Q: What does rev-vdW-DF2 give for CH2C(O)NC adsorbed on Ni(111)?
A: The smallest bond length between C of the adsorbate and Ni of the surface is 1.85 angstrom, the smallest bond length between N of the adsorbate and Ni of the surface is 2.10 angstrom, the smallest bond length between O of the adsorbate and Ni of the surface is 1.95 angstrom, the maximum C-N bond length within the adsorbate is 1.44 angstrom, the d(C–C) in the adsorbate is 1.43 angstrom and the C–H bond length in the adsorbate is 1.09 angstrom.

Task: estimate the r2SCAN+rVV10 result for the reaction Si-O + H2 → Si-H + H-O of one molecule with one Si-O bond in amorphous SiO₂ network (one bond chosen as representative, 1.63 Å long, coordination 4 O at the attacked Si and 2 Si at the leaving O, angle at that O 142°) (remark: not checked against measurements; a learned potential made the glass).
Answer: energy of the unreacted molecule adjacent to the bond vs. the isolated molecule and guest-free glass -0.12 eV

Q: What does transition-state theory on rev-vdW-DF2//r2SCAN+rVV10 give for MoCl5 adsorbed on a full inhibitor layer of p-toluidine (bound by toluidine → C7H8N* + ½ H2; 2.0 per nm²), less one molecule per cell, on bare molybdenum(110) (A = 1.54 nm², P = 10 Pa) (remark: not checked against measurements; with estimated vibrations)?
A: The log10 of the equilibrium fractional coverage by the intact molecule at 400 °C, ignoring reactions is 0.0.

Task: estimate the rev-vdW-DF2//r2SCAN+rVV10 result for octafluorocyclobutane adsorbed on a free monolayer of h-BN (molecular adsorption, coverage 0.74 nm⁻²) (remark: not checked against measurements).
Answer: ΔE_ads (negative means binding) -0.27 eV

Task: estimate the r2SCAN+rVV10 result for the reaction Ge-S + HF → Ge-F + H-S of one molecule with one Ge-S bond in amorphous GeS₂ network (product state for one 2.35 Å Ge–S bond chosen for a low-energy transition state, attacked Ge bonded to 2 S, leaving S bonded to 2 Ge with a bond angle of 83°) (remark: a learned potential made the glass; the attacked bond doesn't fully break).
Answer: attacked-Ge Bader charge 1.13 e, partial charge (Bader) on the leaving S -0.34 e, net Bader charge on the reacting molecule's F -0.76 e and net Bader charge on the transferring H 0.03 e

Task: estimate the r2SCAN on r2SCAN+rVV10 geometries result for one HF molecule in a-SiOCN (11 at.% H, Si₄₀O₄₀N₁₈C₁₀H₁₄ supercell) (one amorphous cell, at the diffusion path's bottleneck, nearest atom 2.16 Å from its center in the gas-free matrix, minimum penetrant–matrix distance H–N 2.16 Å) (remark: not checked against measurements; the glass is a bond-switching model; for the intact gas, which may also react with the glass; the gas only turns or shifts at the saddle).
Answer: permeation activation energy EP (maximum along the most favorable pathway through the glass, measured from the free gas) 0.12 eV and percolation barrier for diffusion through the glass, measured from the deepest site 0.75 eV

Q: What does rev-vdW-DF2 give for CH₃CCHCCH₂ on the silicon-terminated PtSi(011) surface, Miller index referred to axes b < a < c?
A: The smallest bond length between C of the adsorbate and Si of the surface is 1.88 angstrom and the r_max(C–C), adsorbate-internal bonds is 1.51 angstrom.

Q: What does ωB97M-V//ωB97X-D3(BJ) give for gaseous Si(OSiH3) (name: (siloxo)silicon)?
A: The ground-state multiplicity is 2.

Task: estimate the CCSD(T)//ωB97X-D3(BJ) result for gas-phase LuBr₃ fragmenting into LuBr₂ and atomic bromine (remark: not checked against measurements).
Answer: BDE at 0 K 4.51 eV

Task: estimate the r2SCAN with half a core hole result for an O atom (neighbours Ga at 1.79 Å (which has 4 O), In at 2.05 Å (5 O), Zn at 2.09 Å (5 O)) in amorphous form of InGaZnO₄ (no defects, quench #1, broadening = 1 eV, energy calibrated to expt. ZnO peak) (remark: not checked against measurements; a learned potential made the glass).
Answer: O K-edge σ_abs at peak 1 of 3 1.05 Mb, O K-edge XANES peak height (absolute cross section, 2nd of 3 peaks) 0.93 Mb and maximum cross-section of the 3rd of 3 peaks in the O K-edge absorption spectrum 0.48 Mb

Task: estimate the transition-state theory on RPBE with PBEsol's prefactor result for Cu/Cu(111), single adatom at an A-type step with alternating Cu and Ti edge atoms (remark: the same calculation in r2SCAN+rVV10 missed its lab check on barriers; the added element's arrangement is assumed; the prefactor is assumed, and may be tenfold off; only a scale, as the barrier is under 3 kT).
Answer: push-out rate per path for descending the step at 250 °C 1.6e+11 s⁻¹ and push-out rate per path for descending the step at 400 °C 2.8e+11 s⁻¹

Q: What does ωB97M-V/SMD//B3LYP-D4 give for Al–As bond scission in AlCl₂(H₂O)-AsH₂, a molecular model of AlAs, via acidic hydrolysis with H₃O⁺ in water (hydrolysis in 1 M etchant with 3 extra explicit solvent waters) (remark: this method missed its lab check; in ωB97M-V/SMD it lies below a neighboring minimum, so is no barrier from that side; includes the metal's uptake of water; the metal may hold too few waters)?
A: The ΔG of TS2 vs. separated reactants (Al–As cleavage, 25 °C) is -65.0 kJ mol⁻¹.

Task: estimate the DFT (LDA) result for 2L SnSe₂ (antiparallel, AbC CbA) (at 8 GPa vertical pressure, sites listed from the bottom up, capitals for anions) (remark: not checked against measurements).
Answer: energy (enthalpy) measured from the AbC AcB registry 673.44 meV per unit cell and d_int (distance between the layers' facing atomic planes) 3.118 angstrom

Task: estimate the ωB97M-V/SMD//B3LYP-D4 with no outer waters result for aqueous [In(C3H11N2)(OH)(H2O)4]³⁺ (octahedral, singlet, ligand bound by 1 amine N, protonated at amine N; ligand, in any protonation state: 1,3-diaminopropane).
Answer: intrinsic atomic orbital (IAO) charge of the In atom 1.65 e, intrinsic atomic orbital charge on the 1,3-diaminopropane ligand 1.18 e, net IAO charge on coordinated hydroxide -0.53 e, mean IAO partial charge on the H₂O ligands 0.18 e and most positive H atomic charge (IAO) 0.441 e

Task: estimate the TASK on r2SCAN geometries result for ZnO:Nb (P63mc, [Nb] = 2.6×10²¹ cm⁻³, 6.25% of Zn sites) (neutral dopants arranged periodically, fixed undoped r2SCAN cell, without spin-orbit interaction) (remark: the same calculation in HSE06 missed its lab check; the Fermi level is uncertain).
Answer: height of the Fermi level above the valence band top 3.593 eV and increase in the optical absorption threshold energy 1.744 eV

Task: estimate the hybrid DFT (HSE06) result for an O vacancy with added H and F near the interface of amorphous Al2O3 on amorphous InGaZnO4 (1.2 Å into the amorphous Al2O3 from interface 1) (remark: one site in one model; includes a wider rearrangement of the stack; a lower structure may be missing; not checked against measurements).
Answer: binding energy (positive if bound) relative to a free H atom and a free F atom (charge +2 before and after) 7.03 eV, binding energy (positive if bound) relative to a free H atom and a free F atom (Fermi level at the VBM of amorphous InGaZnO4) 7.03 eV, binding energy (positive if bound) relative to a free H atom and a free F atom (Fermi level at mid-gap of amorphous InGaZnO4) 7.03 eV and binding energy (positive if bound) relative to a free H atom and a free F atom (Fermi level at the CBM of amorphous InGaZnO4) 7.03 eV